hybrid DFT (HSE06) predicts that an ultrathin sheet of ordered In0.5Ga0.5S (space group No. 160) (3 layers) has a computed Eg^dir of 2.059 eV.

DFT-PBE predicts that the (11-20) surface of Ga4AlSb5 (space group R3m) (4.4 Å film) has a computed Eg^dir of 1.298 eV. Measurements on Al0.2Ga0.8Sb (alloy, F-43m) find a band gap of 0.94 eV (300 K, cast ingot, p-type 8.6e17 to 2.8e18 cm-3, optical).

HSE06@PBE predicts that orthorhombic zinc silicon nitride (space group No. 33) has a computed Eg^dir of 5.198 eV.

DFT (LDA) gives an ultrathin sheet of In6TeSSe4 (space group No. 8) (2 layers) a computed Eg^dir of 0.986 eV.